Computed values

According to r²SCAN, Tl2PdF3Br (Amm2) (+6.75% shear strain between [001] and [100]) has an E_strain of 2.371 meV per atom and a shearing stress of 0.508 GPa.
According to SevenNet-0 (machine-learned potential), Ti2GaC (R3m, rhombohedral) (uniaxial strain ε = -2% along [1-100]) has an E_strain of 3.258 meV per atom and an applied uniaxial stress (σ > 0 for tension) of -3.770 GPa.
According to r²SCAN, K2NaLaF6 (I4/m, tetragonal) (biaxially strained by +1.5% in the (001) plane) has an E_strain of 0.976 meV per atom and an average in-plane stress (tensile positive) of 0.922 GPa.
At the SevenNet-l3i5 (machine-learned potential) level, LaRu2FeO6 (R3, rhombohedral) (biaxially strained by +2.4% in the (0001) plane) shows an E_strain of 9.975 meV per atom and an average in-plane stress (tensile positive) of 5.827 GPa.
According to r²SCAN, RuAg2O2F4 (C2/m, monoclinic) (biaxially strained by -3% in the (010) plane) has an E_strain of 2.583 meV per atom and an average in-plane stress (tensile positive) of -0.678 GPa.
According to SevenNet-0 (machine-learned potential), SrPd5Ga2 (Immm, orthorhombic) (biaxially strained by -1.2% in the (100) plane) has an E_strain of 2.186 meV per atom and an average in-plane stress (tensile positive) of -1.619 GPa.
At the MEAM (force field) level, MnFe3 (Pmma, orthorhombic) (uniaxial strain ε = +4.5% along [100]) shows an E_strain of 14.60 meV per atom and an applied uniaxial stress (σ > 0 for tension) of 8.654 GPa.
According to PET-OMat-S (machine-learned potential), Gd3RuO7 (Cmcm, orthorhombic) (biaxially strained by -2.25% in the (010) plane) has an E_strain of 13.84 meV per atom and an average in-plane stress (tensile positive) of -7.509 GPa.
At the r²SCAN level, CsGeTaS5 (P-1, triclinic) (biaxially strained by +3.6% in the (001) plane) shows an E_strain of 7.635 meV per atom and an average in-plane stress (tensile positive) of 1.218 GPa.
According to rev-vdW-DF2, WCl6 (R-3) (+2.25% shear strain between [1-100] and [11-20]) has an E_strain of 0.295 meV per atom and a shearing stress of 0.168 GPa.
According to GGA-PBEsol, hexagonal La2O2S (uniaxial strain ε = -1% along [1-100]) has an E_strain of 0.782 meV per atom and an applied uniaxial stress (σ > 0 for tension) of -1.240 GPa.
At the GGA-PBEsol level, Ta2Co (I4/mcm, tetragonal) (+1.6% [001] uniaxial strain, lateral dimensions fixed) shows an E_strain of 4.664 meV per atom and an applied uniaxial stress (σ > 0 for tension) of 6.161 GPa.
At the PET-MAD-S 1.6 (machine-learned potential) level, Pb3ZrTi2O9 (Pm, monoclinic) (uniaxial strain ε = +1.6% along [001]) shows an E_strain of 1.425 meV per atom and an applied uniaxial stress (σ > 0 for tension) of 1.959 GPa.
At the r²SCAN level, Hf4MoWPb2 (P4/mmm, tetragonal) (biaxially strained by +2% in the (100) plane) (remark: doubtful) shows an E_strain of 7.473 meV per atom.
At the PET-OMAD-S (machine-learned potential) level, WAlO4 (Cmmm, orthorhombic) (uniaxial strain ε = -1.5% along [010]) shows an E_strain of 2.718 meV per atom and an applied uniaxial stress (σ > 0 for tension) of -5.949 GPa.
At the MACE-MPA-0 (machine-learned potential) level, Ba3IrO6 (C2/m) (+1.2% biaxial strain in the (010) plane) shows an E_strain of 1.728 meV per atom and an average in-plane stress (tensile positive) of 1.288 GPa.
At the MACE-MPA-0 (machine-learned potential) level, NaLiV2Se3S (C2/m) (+1.5% biaxial strain in the (001) plane) shows an E_strain of 2.642 meV per atom and an average in-plane stress (tensile positive) of 1.480 GPa.
At the GFN1-xTB (tight binding) level, Ga4AlInN6 (R3) (+1% biaxial strain in the (11-20) plane) shows an E_strain of 1.548 meV per atom and an average in-plane stress (tensile positive) of 1.813 GPa.
At the r²SCAN level, Ba2ScTaO6 (P4/mmm) (-1% uniaxial strain along [001]) shows an E_strain of 1.263 meV per atom and an applied uniaxial stress (σ > 0 for tension) of -2.485 GPa.
According to HSE, Sr2CdGeN (P2_1/m, monoclinic) (biaxially strained by -2% in the (001) plane) (remark: doubtful) has an E_strain of 6.455 meV per atom.
At the GGA-PBEsol level, Cd7Se3Te4 (R3m, rhombohedral) (+3.6% shear deformation between [1-100] and [0001]) shows an E_strain of 1.620 meV per atom and a shearing stress of 0.458 GPa.
At the PET-MAD-S 1.6 (machine-learned potential) level, parkerite-type Pd3Bi2Se2 (uniaxial strain ε = +0.75% along [001]) shows an E_strain of 0.148 meV per atom and an applied uniaxial stress (σ > 0 for tension) of 0.267 GPa.
At the SCAN+rVV10 level, ZrTe5 (Cmcm, orthorhombic) (uniaxial strain ε = -1.5% along [001]) shows an E_strain of 1.646 meV per atom and an applied uniaxial stress (σ > 0 for tension) of -1.030 GPa.
At the PET-OMAD-S (machine-learned potential) level, V5Pd (C2/m, monoclinic) ((001)-plane biaxial strain: -2.25%, cell clamped out of plane) shows an E_strain of 17.78 meV per atom and an average in-plane stress (tensile positive) of -10.11 GPa.
According to MACE-MPA-0 (machine-learned potential), Nb2MnIn (P4/mmm, tetragonal) (biaxially strained by -0.5% in the (001) plane) has an E_strain of 0.626 meV per atom and an average in-plane stress (tensile positive) of -1.163 GPa.
According to rVV10, C17H15NO4 (P1, triclinic) (biaxially strained by +2% in the (001) plane) has an E_strain of 0.208 meV per atom and an average in-plane stress (tensile positive) of 0.236 GPa.
According to optPBE-vdW, In5AlP4Sb2 (Cm) (+1% uniaxial strain along [010], other dimensions held) has an E_strain of 0.786 meV per atom and an applied uniaxial stress (σ > 0 for tension) of 0.880 GPa.
At the rev-vdW-DF2 level, TiTe3 (P2_1/m, monoclinic) (+3% [100] uniaxial strain, lateral dimensions fixed) (remark: doubtful) shows an E_strain of 7.199 meV per atom.
According to AM05, AlBiO3 (C2/m, monoclinic) (biaxially strained by +2% in the (001) plane) has an E_strain of 4.918 meV per atom and an average in-plane stress (tensile positive) of 3.229 GPa.
According to PET-OMat-S (machine-learned potential), Cr3Hf2Ta3C8 (P2/m, monoclinic) (+4.5% [001] uniaxial strain, lateral dimensions fixed) has an E_strain of 26.41 meV per atom and an applied uniaxial stress (σ > 0 for tension) of 17.30 GPa.
According to GGA-PBEsol, D019 Fe3Ga (P6_3/mmc, hexagonal) (uniaxial strain ε = +1% along [0001]) has an E_strain of 0.784 meV per atom and an applied uniaxial stress (σ > 0 for tension) of 2.779 GPa.
According to SevenNet-0 (machine-learned potential), Cu2TiSe2Te (Imm2, orthorhombic) (biaxially strained by -1.5% in the (001) plane) has an E_strain of 0.971 meV per atom and an average in-plane stress (tensile positive) of -0.445 GPa.